## amorphous GaZnO_x (Ga/Zn = 1/5), O atom (bonded to 3 Zn; 2.68 Å from the defect) at interstitial H (charge -1; as H on metal; nearest metals Zn at 1.7 Å, Ga at 1.8 Å, Zn at 2.2 Å, Zn at 3.0 Å and Zn at 3.1 Å)
HSE06 on r2SCAN geometries results
remark: such values missed their lab check; a learned potential made the glass; usually not the lowest form at this charge
nuclear quadrupole coupling constant C_Q of ¹⁷O: 5.90 MHz

## NF3 adsorbed at aminated monoclinic HfO2(001) (bridging NH2: 3.8 nm⁻², bridging OH: 3.8 nm⁻²), non-dissociative adsorption, θ = 0.95 nm⁻²
r2SCAN+rVV10 results
remark: the surface is metastable, as it has a lower form; at best metastable, as a reacted form is lower in r2SCAN+rVV10
surface deformation energy: 0.01 eV
deformation energy of the adsorbate: 0.00 eV
interaction energy of the strained adsorbate and surface in the distortion/interaction analysis: -0.40 eV
non-local van der Waals contribution to the adsorption energy: -0.23 eV
zero-point vibrational energy difference upon adsorption: 0.03 eV
highest adsorbate harmonic frequency: 1043 cm⁻¹

## amorphous Zn2SiO4 network, reaction Zn-O + H2 → Zn-H + H-O of one molecule with one Zn-O bond, at one representative 1.94 Å Zn–O bond, attacked Zn coordinated by 4 O, leaving O by 1 Si and 2 Zn at 101° and 134° to that bond
PBE0-D3(BJ) on r2SCAN+rVV10 geometries results
remark: a learned potential made the glass
theoretical Γ-point band gap of the cell before the molecule is introduced: 4.84 eV
theoretical zone-center band gap of the supercell with the intact molecule next to the reaction site: 4.93 eV

## an N dangling bond (backed by three Ga) with added H near the interface of Si3N4 on the polar faces of GaN, 1.1 Å into the GaN from interface 2, the N face, (000-1), of GaN against Si3N4
r2SCAN results
remark: one site in one model; a lower structure may be missing; not checked against measurements
Eb(H) at constant q = 0 (vs. free H atom, Eb > 0 means bound): 4.83 eV
H binding energy Eb (free-atom reference, EF at the GaN VBM, positive = bound): 4.83 eV
H binding energy Eb (free-atom reference, positive if bound, EF at GaN midgap): 4.51 eV
H removal energy referenced to the free atom at EF = Ev + Eg of GaN (positive if bound): 3.33 eV